First-principles data

At the r2SCAN level, La4NiSn2 [P21/m] shows a calculated energy gap including spin-orbit interaction of 0.00 eV. According to r2SCAN, NbMnFeGa [F-43m] has a saturation magnetisation μ_0M_s of 1.02 T and a spin polarisation at the Fermi level of 13 %. At the r2SCAN+rVV10 level, Pd3AuTe6 [R3] shows a palladium 4d density of states at the Fermi energy per eV per palladium atom of 0.31, a gold 5d density of states at the Fermi energy per eV per gold atom of 0.22, a tellurium 5s density of states at the Fermi energy per eV per tellurium atom of 0.033 and a tellurium 5p density of states at the Fermi energy per eV per tellurium atom of 0.59. According to r2SCAN+rVV10, C4H14F4N2O2V [P-1] has a ΔE_hull of 85 meV atom⁻¹, a cohesive energy E_c of 4.21 eV/atom and a density of 2.04 g/cm³. According to r2SCAN, Zr12Al3Sb [Pmmm] has a ΔE_f of -0.31 eV/atom. At the r2SCAN + spin-orbit coupling level, Ta4S9Br8 [I4mm] shows a valence-band spin splitting of 0.00 meV, a spin-splitting energy ΔE (CB) of 6 meV and a k-linear conduction-band spin-splitting coefficient of 0.07 eV Å. At the r2SCAN level, Sc2Ni4GaGe3 [P-4m2] shows a magnitude of C_Q(Ga) of 19.1 MHz and a Ga NQR frequency ν_NQR (highest line) of 9.55 MHz. At the r2SCAN level, RbGaBP2O8(OH) [P2_1/c] shows an electron effective mass for density of states calculations of 0.53 m0, a conduction band effective density of states N_c at 300 K of 9.6e+18 per cm³, an energy separation between the two lowest conduction bands of 1.36 eV, a m_h* of 6.1 m0, a hole DOS effective mass of 10 m0 and a N_v at 300 K of 8.1e+20 per cm³. At the r2SCAN level, zinc aluminum selenide [P-42m] shows a compression modulus of 50 GPa. Measurements on ZnAl2Se4 (defect chalcopyrite, I-4) find a bulk modulus of 43.7 GPa (second-order Birch-Murnaghan fit, high-pressure X-ray diffraction). According to r2SCAN, LaRhIr2 [R-3m] has a lanthanum 5d density of states at the Fermi energy per eV per lanthanum atom of 0.30, a lanthanum 4f density of states at the Fermi energy per eV per lanthanum atom of 0.063, a rhodium 4d density of states at the Fermi energy per eV per rhodium atom of 1.04 and an iridium 5d density of states at the Fermi energy per eV per iridium atom of 1.01. At the r2SCAN level, SrAu10Al2 [Fmmm] shows a small-sphere absorption in water over the 400–700 nm range of 22 μm²/μm³ and a small-sphere absorption in water over the 700–1350 nm range of 3.2 μm²/μm³. At the r2SCAN level, Mg2Rh5ZnSi2 [P4/mbm] shows an intensity reflection coefficient at 450 nm of 45 %, an intensity reflection coefficient at 550 nm of 52 %, an intensity reflection coefficient at 633 nm of 53 % and an intensity reflection coefficient at 650 nm of 53 %. At the r2SCAN level, Rh3ZnGa2 [P4/mmm] (remark: metallic, and in good metals electrons carry most of the heat) shows a Pugh ratio (K/G) of 2.22, a P-wave velocity V_P of 5.61 km s⁻¹, a shear wave velocity of 2.97 km s⁻¹, a mean sound speed of 3.32 km s⁻¹, a Debye temperature of 416 K and a lower limit of lattice thermal conductivity of 1.1 W m⁻¹ K⁻¹. According to r2SCAN, SrYAl [Cmcm] has a width of the energy range where the principal components of Re ε differ in sign of 0.13 eV and an avg. Im ε_inter for λ from 800 to 2500 nm of 22. According to r2SCAN, Zr3Ti3SiAs2 [P-62m] (remark: metallic, and in good metals electrons carry most of the heat) has a Pugh ratio (K/G) of 1.62, a P-wave velocity V_P of 6.54 km s⁻¹, a shear wave velocity of 3.81 km s⁻¹, a mean sound speed of 4.22 km s⁻¹, a Debye temperature of 483 K and a lower limit of lattice thermal conductivity of 1.2 W m⁻¹ K⁻¹. According to r2SCAN, Ti2Ir2Au [P4/mbm] has an unscreened plasma frequency of 4.02 eV, a root-mean-square Fermi velocity of 4.43 ×10⁵ m/s, a resistivity–mean free path product (ρλ) of 14.3 ×10⁻¹⁶ Ω m², a min. plasma freq. of 3.76 eV, a maximum plasma frequency of 4.14 eV and a figure of merit ρλ along the optimal transport axis of 14.3 ×10⁻¹⁶ Ω m². According to r2SCAN, CuCo3S8 [R-3] has a Bader partial charge averaged over Cu sites of 0.66 e, a Bader partial charge averaged over Co sites of 0.75 e and a Bader partial charge averaged over S sites of -0.36 e. According to r2SCAN, IrInSn2 [Cmcm] has a compression modulus of 105 GPa. At the r2SCAN level, SrMgAu2Zn2 [P-3m1] shows a DOS at E_F with SOC of 0.41 per eV per atom. According to r2SCAN, YCo9Si4 [I4/mcm] has an electronic density of states at the Fermi level N(E_F) of 0.33 per eV per atom. At the r2SCAN shifted to the HSE06 gap level, Y(SeO4)F [C2/m] shows a refractive index n_b at 589 nm of 1.65, a n (λ = 589 nm, E at 44° to a) of 1.71 and a refractive index at 589 nm at 28° to the c axis of 1.71. At the r2SCAN+U level, SrFe2(PO4)2·2H2O [C2/m] shows a Bader partial charge averaged over Sr sites of 1.71 e, a Bader partial charge averaged over Fe sites of 1.53 e, a Bader partial charge averaged over H sites of 0.64 e, a Bader partial charge averaged over P sites of 3.87 e and a Bader partial charge averaged over O sites of -1.51 e. At the r2SCAN level, CuCo3Pd2Se8 [R3m] shows an intensity reflection coefficient at 450 nm of 46 %, an intensity reflection coefficient at 550 nm of 48 %, an intensity reflection coefficient at 633 nm of 49 % and an intensity reflection coefficient at 650 nm of 49 %. According to r2SCAN, La6CoRhPt2 [R3] has a Bader partial charge averaged over La sites of 1.15 e, a Bader partial charge averaged over Co sites of -1.51 e, a Bader partial charge averaged over Rh sites of -1.69 e and a Bader partial charge averaged over Pt sites of -1.85 e. According to r2SCAN, ZrRhZn2 [Pmmn] has a rigidity modulus of 52.8 GPa, a Young modulus of 141 GPa, a Poisson's ratio ν of 0.33, a density of 8.63 g/cm³, a bulk modulus of elasticity of 140 GPa and an elastic anisotropy index Aᵁ of 0.46. According to r2SCAN+U, WOF3 [P2_12_12_1] has a Pugh ratio (K/G) of 1.39, a P-wave velocity V_P of 3.34 km s⁻¹, a shear wave velocity of 2.02 km s⁻¹, a mean sound speed of 2.24 km s⁻¹, a Debye temperature of 283 K and a lower limit of lattice thermal conductivity of 0.74 W m⁻¹ K⁻¹. At the r2SCAN level, Sc3Ag4 [I4/mmm] shows a scandium 3d density of states at the Fermi energy per eV per scandium atom of 0.62 and a silver 4d density of states at the Fermi energy per eV per silver atom of 0.024. According to r2SCAN, Ca3Au4Ga4 [Immm] has an intensity reflection coefficient at 450 nm of 50 %, an intensity reflection coefficient at 550 nm of 56 %, an intensity reflection coefficient at 633 nm of 60 % and an intensity reflection coefficient at 650 nm of 61 %. At the r2SCAN level, thiospinel CuHf2S4 shows a small-sphere absorption in water over the 400–700 nm range of 14 μm²/μm³ and a small-sphere absorption in water over the 700–1350 nm range of 11 μm²/μm³. At the r2SCAN+U level, Mg30NiFeO32 [P4/mmm] shows a ΔE_f of -2.94 eV/atom. At the r2SCAN+rVV10 level, CaBi3 [P-1] shows an avg. Bader vol. (Ca) of 16.3 Å³ and an avg. Bader vol. (Bi) of 37.7 Å³. According to r2SCAN, VMnFeRu [F-43m] has an absorptive part of the interband relative permittivity at 3 eV of 21 and an absorptive part of the interband relative permittivity at 5 eV of 9.7.